Simulation summary

We ran HSE06 hybrid DFT on GaLi3P2O8 (space group C2/m) and found that its theoretical energy band gap is 6.32 eV.